Calculated properties

According to r2SCAN+U, Sr(VO)2(PO4)2 [Fdd2] has a pressure coefficient of the band gap dE_g/dP of -22.5 meV/GPa, a theoretical derivative of the band gap with respect to ln V of 2.57 eV, a theoretical logarithmic volume derivative of the minimum direct bandgap of 3.07 eV, a normalized volume derivative of the magnetic moment, (V/M)(dM/dV) of 0.33 and a hydrostatic bulk modulus of 114 GPa.